Calculations on Ba2HfZrO6 (Fm-3m) (-3% biaxial strain in the (001) plane) with HSE06 yield a mean atomic volume of 14 Å^3/atom.
With PBEsol, we obtain for Ba4PoTe3 (Pm-3m) (+0.8% biaxial strain in the (001) plane) a strain energy of 1.362 meV atom⁻¹ and a mean biaxial stress (tension positive) of 0.628 GPa.
Calculations on Zr4GeC2As (P-6m2) with PET-OMAD-S (machine-learned potential) yield a bulk modulus of 148 GPa.
Calculations on CuAu-ordered copper indium disulfide (P4̄m2) with MACE-MPA-0 (machine-learned potential) yield a lowest optical phonon frequency at Γ (imaginary shown as negative) of 67.24 cm⁻¹.
With r2SCAN, we obtain for ScBiSbInO₆ (R3) (at 2 GPa) a unit-cell parameter a of 5.824 Å, a length of lattice vector c of 14.60 Å, a D_calc of 6.812 g/cm³, a mean nearest-neighbour distance of 2.052 Å, a min. In–1NN distance of 2.111 Å and a maximum first-shell bond length around indium of 2.228 Å.
Calculations on VRh2Ni (P4/mmm) with SevenNet-l3i5 (machine-learned potential) yield a bulk modulus of 225 GPa.
With r2SCAN, we obtain for PtRh₂MgB (P4/mmm) a ρ(300 K) of 28 uOhm cm.
Calculations on Sc₂Se₂Te (R3̄m) with LDA (remark: without LO-TO splitting) yield a maximum zone-center phonon frequency (no LO-TO splitting) of 280 cm⁻¹.
With r²SCAN0, we obtain for ZnGa2GeO6 (P-3m1) a theoretical direct gap E_g,dir of 2.352 eV.
Calculations on ZnZr₂N (R3̄m) with LDA yield a mean atomic volume of 15 Å^3/atom.
Calculations on Cd₃As₂O₈ (P1̄) with LDA yield a theoretical direct gap E_g,dir of 1.675 eV.
With r²SCAN+SOC, we obtain for barium orthovanadate (R3̄m) (-1% biaxial strain in the (0001) plane) a strain energy of 1.301 meV atom⁻¹ and a mean biaxial stress (tension positive) of -1.334 GPa.
Calculations on MgThI4Br2 (C2/m) with r²SCAN+D3(BJ) yield a hole conductivity effective mass (directional harmonic mean) of 1.694 m_0, a highest Gamma-point phonon wavenumber of the calculated cell of 270.5 cm⁻¹ and an excess enthalpy over a mechanical mixture of P3̄1m MgThI₆ and P3̄1m MgThBr₆ of 1.755 meV atom⁻¹.
Calculations on Hg₄SeSPo₂ (I4̄) with PBEsol yield a heat of formation of -0.1 eV/atom.
With vdW-DF3-opt2, we obtain for B2 RuAl (Pm-3m) (+1.5% biaxial strain in the (110) plane, other dimensions held) a lowest optical phonon frequency at Γ (imaginary shown as negative) of 284.1 cm⁻¹.
Calculations on magnesium metastannate (P2₁/m) (+3% biaxial strain in the (001) plane) with r²SCAN+D3(BJ) (remark: without LO-TO splitting) yield a maximum zone-center phonon frequency (no LO-TO splitting) of 743 cm⁻¹.